Simulation summary

Compound; Space group; Functional; Result
alpha-SrTa₂O₆; -; r²SCAN + spin-orbit coupling; "hole-band spin splitting 0.00 meV; α (VB spin splitting) 0.00 eV Å; conduction-band spin splitting 0.00 meV; k-linear conduction-band spin-splitting coefficient 0.00 eV Å"
Na₃PSe₃S; #161; r²SCAN + spin-orbit coupling; "hole-band spin splitting 0.00 meV; α (VB spin splitting) 0.11 eV Å; conduction-band spin splitting 0.00 meV"
TaSbO₄; #36; r²SCAN + spin-orbit coupling; "hole-band spin splitting 14 meV; conduction-band spin splitting 0.00 meV"
KCuCdS₂; #13; r²SCAN + spin-orbit coupling; "hole-band spin splitting 0.00 meV; α (VB spin splitting) 0.00 eV Å; conduction-band spin splitting 0.00 meV; k-linear conduction-band spin-splitting coefficient 0.00 eV Å"
Rb₂CuInCl₆; #225; r²SCAN + spin-orbit coupling; "hole-band spin splitting 0.00 meV; α (VB spin splitting) 0.00 eV Å; conduction-band spin splitting 0.00 meV; k-linear conduction-band spin-splitting coefficient 0.00 eV Å"
GaSnAsO₆; #163; r²SCAN + spin-orbit coupling; "hole-band spin splitting 0.00 meV; α (VB spin splitting) 0.00 eV Å; conduction-band spin splitting 0.00 meV; k-linear conduction-band spin-splitting coefficient 0.00 eV Å"
Pb(BF4)2; C2/m; r²SCAN + spin-orbit coupling; "hole-band spin splitting 0.00 meV; α (VB spin splitting) 0.00 eV Å; conduction-band spin splitting 0.00 meV; k-linear conduction-band spin-splitting coefficient 0.00 eV Å"
Rb₂BaPa₂O₇; #139; r²SCAN + spin-orbit coupling; "hole-band spin splitting 0.00 meV; α (VB spin splitting) 0.00 eV Å; conduction-band spin splitting 0.00 meV; k-linear conduction-band spin-splitting coefficient 0.00 eV Å"
YTaO4; P21/c; r²SCAN + spin-orbit coupling; "hole-band spin splitting 0.00 meV; α (VB spin splitting) 0.00 eV Å; conduction-band spin splitting 0.00 meV; k-linear conduction-band spin-splitting coefficient 0.00 eV Å"
BaSrGa₄O₈; #44; r²SCAN + spin-orbit coupling; "hole-band spin splitting 0.00 meV; conduction-band spin splitting 0.00 meV"
Ba3Pa2O5N2; I4/mmm; r²SCAN + spin-orbit coupling; "hole-band spin splitting 0.00 meV; α (VB spin splitting) 0.00 eV Å; conduction-band spin splitting 0.00 meV; k-linear conduction-band spin-splitting coefficient 0.00 eV Å"
C₁₃H₁₂Cl₂N₂OZn; #2; r²SCAN + spin-orbit coupling; "hole-band spin splitting 0.00 meV; α (VB spin splitting) 0.00 eV Å; conduction-band spin splitting 0.00 meV; k-linear conduction-band spin-splitting coefficient 0.00 eV Å"
Sr₂YBiO₆; #12; r²SCAN + spin-orbit coupling; "hole-band spin splitting 0.00 meV; α (VB spin splitting) 0.00 eV Å; conduction-band spin splitting 0.00 meV; k-linear conduction-band spin-splitting coefficient 0.00 eV Å"
CsRhP₂S₇; #5; r²SCAN + spin-orbit coupling; "hole-band spin splitting 84 meV; conduction-band spin splitting 0.00 meV"
PaHSe₂; #160; r²SCAN + spin-orbit coupling; "hole-band spin splitting 17 meV; conduction-band spin splitting 97 meV"
Mg₂NbNi₃Sb₃; #9; r²SCAN + spin-orbit coupling; "hole-band spin splitting 0.00 meV; α (VB spin splitting) 0.15 eV Å; conduction-band spin splitting 0.00 meV; k-linear conduction-band spin-splitting coefficient 0.07 eV Å"